DFT results

* a 6-layer stack of WS2 in AbA CaC AbA BcB CaC AbA stacking, sites lettered from the bottom, anions in capitals: HSE06 on r2SCAN+rVV10 geometries (remark: not checked against measurements) calculated band gap 1.60 eV
* (0001) face of wurtzite-structure ZnO after hydroxylation, carrying 5.6 OH bridges per nm², surface Zn atom (bonded to 3 O; 1.5 Å below the adsorbate-free surface's top heavy atom) beside intact adsorbed Si2H6, adsorbed at a surface density of 0.92 × 10¹⁴ per cm²: PBEsol ΔSCF on r2SCAN+rVV10 geometries (remark: its lab check passed, but had no case like this; the slab has an unscreened polarization field; the slab's own field lowers the top's lines by roughly 0.2 eV against the substrate's; at best metastable, as a reacted form is lower; a bond of the surface opens) core-level Zn 2p3/2 binding-energy shift (relative to the substrate's own line) 0.44 eV
* adsorbed SiHI2 on the mixed Ru/Si-terminated (110) surface of CsCl-type RuSi with a precoverage of 10.3 Si atoms per nm², slab area 0.97 × 10⁻¹⁴ cm² per cell: rev-vdW-DF2 (remark: this method missed its lab check on clean surfaces) formation energy (against HI(g), SiH4(g) and H2(g)) -2.52 eV, change in adsorption energy from the clean surface (positive if weaker) 0.98 eV
* gas-phase ion-pair formation e⁻ + TiCl3(dmp) → TiCl2(dmp)⁺ + Cl⁻ + e⁻, dmp: 3-dimethylaminopropyl: B2GP-PLYP-D3(BJ)//ωB97X-D3(BJ) (remark: not checked against measurements) thermochemical threshold energy at 0 K 6.60 eV
* Os monomer on Cu(110): transition-state theory on r2SCAN+rVV10 (remark: this method missed its lab check on barriers; the adatom is metastable, as it's lower once it enters or rearranges the surface; the prefactor is assumed, and may be tenfold off) rate per path of exchange with a surface atom (25 °C) 3.1e+07 s⁻¹, rate per path of exchange with a surface atom (100 °C) 4.5e+08 s⁻¹, rate per path of exchange with a surface atom (250 °C) 1e+10 s⁻¹, rate per path of exchange with a surface atom (400 °C) 6.3e+10 s⁻¹
* wurtzite AlN co-doped with Sr (4.17% of cation sites) and Hf (4.17% of cation sites), 0 GPa, one Al44Sr2Hf2N48 quasirandom supercell, spatially uniform +P to −P switching through P6_3/mmc: r2SCAN+rVV10 volume per cation site (at the transition state) 20.62 Å³, c/a ratio (at the transition state) 1.283, calculated band gap (at the transition state) 3.05 eV
* reaction Zr(CH3O)(MeCp)2(CH3)* → Zr(cyclo[C(CH2)CHCHCHCH])(CH3O)(MeCp)(CH3)* + H* on Al-terminated D023-ZrAl3(110): optB88-vdW//rev-vdW-DF2 (remark: the same calculation in rev-vdW-DF2 missed its lab check) activation barrier from the adsorbed reactant 1.64 eV, energy of the transition state relative to the gas-phase reactant 0.17 eV
* amorphous In-Ga mixed oxide with a molar In-to-Ga ratio of 1:5, O atom (bonded to 3 Ga at 1.82 to 2.12 Å), quenched structure 3, no defects: r2SCAN (remark: such values missed their lab check; a learned potential made the glass; the sign means little, as η is near 1) quadrupole coupling C_Q of ¹⁷O 5.26 MHz, field-gradient asymmetry η 0.96
* non-crystalline In–Ga–Zn oxide with [In]:[Ga]:[Zn] = 10:1:1, In atom (bonded to 6 O; 3.48 Å from the defect) at an O vacancy (charge +2; the missing O was bonded to 2 In and 1 Ga; nearest metals Ga at 2.1 Å, In at 2.4 Å, In at 2.4 Å, Zn at 2.9 Å and In at 3.5 Å): HSE06 on r2SCAN geometries (remark: such values missed their lab check, which had only other elements; a learned potential made the glass) quadrupole coupling C_Q of ¹¹⁵In -149 MHz
* adsorbed SiCl2N(CH3)2 on the Mo–Si-terminated t-MoSi2(110) surface (t = tetragonal): rev-vdW-DF2 (remark: some starts fell apart, so it may be short-lived) shortest bond from adsorbate N to surface Si 2.04 Å, shortest bond from adsorbate Si to surface Mo 2.48 Å, shortest bond from adsorbate Si to surface Si 2.84 Å, C-N bond length within the adsorbate 1.48 Å, N-Si bond length within the adsorbate 1.92 Å, longest Si-Cl bond length within the adsorbate 2.14 Å
* non-crystalline In–Ga–Zn oxide with [In]:[Ga]:[Zn] = 1:1:2, In atom (bonded to 5 O; 2.78 Å from the defect) at interstitial H (charge +1; as a hydroxyl; nearest metals Zn at 2.4 Å, Zn at 2.6 Å, Ga at 2.6 Å, In at 2.8 Å and Ga at 2.8 Å): r2SCAN (remark: not checked against measurements; a learned potential made the glass; without the cell's charged background, about 0.2 eV higher per unit of positive charge; with the core hole its sign may differ) initial-state In 1s binding-energy shift (relative to its element's mean in the defect-free film) 0.49 eV, initial-state In 1s binding-energy shift (relative to the same atom without the defect) 0.57 eV
* interstitial hydrogen in amorphous indium silicon zinc oxide (In:Si:Zn = 3:1:2): HISS (remark: a learned potential made the glass; not checked against measurements; some of its traps are shallow in r2SCAN, and may ionise in a larger cell) standard deviation over samples of the transition level (+1/-1, between each charge's most stable site) 0.19 eV
* InAlP2 [P-4m2], Be on In's site: r2SCAN distance from the Be atom to its nearest neighbour, P (charge -1) 2.25 Å, displacement of the Be atom from the lattice site (charge -1) 0.01 Å
* non-crystalline In–Ga–Zn oxide with [In]:[Ga]:[Zn] = 1:3:2, O atom (neighbours Ga at 1.84 Å (which has 4 O), Ga at 1.86 Å (4 O), In at 2.24 Å (5 O); 2.74 Å from the defect) at an O vacancy holding one H (charge +1; as H on metal; the missing O was bonded to 2 In and 1 Ga; nearest metals In at 1.9 Å, In at 2.1 Å, Ga at 2.8 Å, Zn at 3.3 Å and Ga at 3.4 Å): r2SCAN (remark: not checked against measurements; a learned potential made the glass; without the cell's charged background, about 0.2 eV higher per unit of positive charge; with the core hole its sign may differ) initial-state O 1s binding-energy shift (relative to its element's mean in the defect-free film) 0.43 eV, initial-state O 1s binding-energy shift (relative to the same atom without the defect) 0.43 eV
* amorphous In-Ga-Zn oxide (In:Ga:Zn = 2:1:3), O atom (bonded to 2 In and 2 Zn; 3.39 Å from the defect) at an O vacancy holding one H (charge -1; as H on metal; the missing O was bonded to 2 In, 1 Ga and 1 Zn; nearest metals In at 2.0 Å, In at 2.2 Å, Zn at 2.5 Å, Ga at 3.0 Å and Zn at 3.1 Å): r2SCAN (remark: not checked against measurements; a learned potential made the glass; metals trap two of the electrons, and in HSE06 such forms are almost never as stable as charge +1; without the cell's charged background, about 0.2 eV higher per unit of positive charge; with the core hole its sign may differ) initial-state O 1s binding-energy shift (relative to its element's mean in the defect-free film) -0.47 eV, initial-state O 1s binding-energy shift (relative to the same atom without the defect) -0.06 eV
* MoCl4 adsorbed on Mo(321) precovered with 12.6 NH per nm², 1.11 nm² cell: r2SCAN+rVV10//rev-vdW-DF2 (remark: the same calculation in rev-vdW-DF2 missed its lab check on clean surfaces; it may split as it lands; an adsorbed state may be short-lived) change in adsorption energy from the clean surface (positive if weaker) 1.15 eV
* an adlayer of atomic C on Al/Cu-terminated θ-CuAl2(101), 1.41 nm² cell: RPBE//rev-vdW-DF2 (remark: not checked against measurements; the surface itself rearranges) mean formation energy per adsorbate (0.7 per nm², against CH4(g) and H2(g)) 2.52 eV
* the aqueous equilibrium [Fe(H3SiO4)(H2O)5]⁺ ⇌ [Fe(H3SiO4)(OH)(H2O)4] + H⁺, ligand, in any protonation state: silicate: r2SCAN-D4/SMD//B3LYP-D4 with 12 explicit outer waters (remark: the same calculation in ωB97M-V/SMD missed its lab check; the method's mean absolute error on like measurements is 2.6 log units) pKa at 25 °C 6.5
* clean hexagonal La2O3(0001), Cl atom (in Cl3Si; bonded to Si, and to La of the surface; one of 3 alike) of reacted SiCl4 (split into Cl3Si (on La and O) and Cl (on La)), adsorbed at a surface density of 0.83 × 10¹⁴ per cm²: r2SCAN ΔSCF on r2SCAN+rVV10 geometries (remark: its lab check passed, but had no case like this; other products may be lower; a little less sure, as it converged slowly) core-level Cl 2p3/2 binding energy (from the vacuum level of the adsorbate-free surface, calibrated to one measured line) 205.32 eV
* sphalerite-type cadmium telluride, W substituting for Cd (W_{Cd}), energetically preferred configuration in each charge state: HSE06 (remark: not checked against measurements) transition level above valence band (+2/+1) 0.77 eV, pressure coefficient of the transition level's height above the valence band (+2/+1) -65 meV/GPa, pressure coefficient of the transition level's depth below the conduction band (+2/+1) 151 meV/GPa
* 4H-silicon carbide [No. 186], Hg substituting for Si (Hg_{Si}), 4H polytype, charge 0, spin 1, on the hexagonal site of Si, about Cs symmetry, nucleus: Si with 4 C at 1.86 to 1.89 Å, 3.8 Å from the atom with the most spin, mean of 2 alike: HSE06 (remark: rough, as it's sensitive to the k-mesh; the isotropic part lacks core polarization) principal ²⁹Si hyperfine value (smallest in size) 11.0 MHz, principal ²⁹Si hyperfine value (middle in size) 12.8 MHz, principal ²⁹Si hyperfine value (largest in size) 13.2 MHz
* (001)-oriented anatase TiO2 after surface hydroxylation (4.7 × 10¹⁴ terminal OH groups/cm²), N atom (bonded to 2 N, and to Ti of the surface) of intact adsorbed benzotriazole, adsorbed at a surface density of 0.78 × 10¹⁴ per cm²: r2SCAN on r2SCAN+rVV10 geometries (remark: the real surface's full reconstruction is left out) Bader charge of N (ground state) -0.16 e, Bader charge of N (with the core hole, counting its charge) -0.43 e, adsorbate's gain of Bader electrons with the core hole (which overstates the charge transfer) 0.14
* amorphous SiO2 with 4.1 × 10¹⁴ F atoms/cm², etch step (*O)3SiF + H2O(g) → (*O)2SiF(OH) + *OH (H2O breaking the Si-O back bond), Si site, starting coordination 1 F (1.56 Å) + 3 O (1.61, 1.62, 1.64 Å), rupture of the 1.62 Å bond, lateral cell area 1.45 nm²: r2SCAN+rVV10 (remark: one patch of a glass that a learned potential made; one site of one small amorphous model; the surface is metastable, as it has a lower form) zero-point correction to the activation barrier (from the adsorbed state) -0.03 eV, zero-point correction to the transition-state energy (relative to the separated reactants) 0.04 eV, zero-point correction to the adsorption energy before reaction 0.07 eV, zero-point correction to the reaction energy (from the separated reactants to the product) 0.09 eV
* monoclinic ZrO2 [P21/c], Cl on O's site next to Sr on Zr's site, charge +3, on the O site with 3 Zr at 2.05 to 2.16 Å, atom: Sr with 7 O at 2.24 to 2.82 Å and 1 Cl at 3.09 Å, part of the defect: r2SCAN ΔSCF (remark: such values missed their lab check, which had only other elements) core-level Sr 3d binding-energy shift (relative to Sr on Zr's site at charge -2) 2.39 eV, initial-state part of the Sr 3d shift (relative to Sr on Zr's site at charge -2) 2.34 eV, final-state (screening) part of the Sr 3d shift (relative to Sr on Zr's site at charge -2) 0.05 eV